1. Mn3Co6In2Sb [P-3m1]: PBE net spin moment 1.20 μ_B/atom